Formula; Space group; Case; Functional; Remark; Result
ordered In0.25Al0.75As; P-43m; point defect Sr_Al, an ordered alloy, in the growth that favours it most, with chemical potentials relative to the elements of -2.57 eV for Sr and -1.15 eV for Al; r2SCAN with HSE06 band edges + a polaron self-interaction correction; "not converged with the cell's size; not checked against measurements"; defect formation energy of the 0 charge state for EF at the valence band edge 2.61 eV
ferroelectric LiTaO3; R3c; Ag on Ta's site, with the pure elements as reservoirs; HSE06 hybrid DFT; "a hybrid suits this metal reservoir poorly; not checked against measurements"; "defect formation energy of the -2 charge state for EF at the valence band edge 18.07 eV; defect formation energy of the -3 charge state for EF at the valence band edge 20.58 eV; defect formation energy of the -4 charge state for EF at the valence band edge 23.85 eV"
rhombohedral yttrium oxyfluoride; -; point defect Nb_Y, in the growth that favours it most, with chemical potentials relative to the elements of 0 eV for Nb and -3.25 eV for Y; r2SCAN with HSE06 band edges; "the defect may not keep this charge in a larger cell; an unsure finite-size correction; not checked against measurements"; defect formation energy of the -4 charge state for EF at the valence band edge 27.02 eV
InN (indium nitride); -; point defect Pb_In, with chemical potentials relative to the elements of 0 eV for Pb and 0 eV for In; r2SCAN with HSE06 band edges + a hydrogenic model with r2SCAN's band mass; "an unsure finite-size correction; not checked against measurements"; defect formation energy of the 0 charge state for EF at the valence band edge 1.03 eV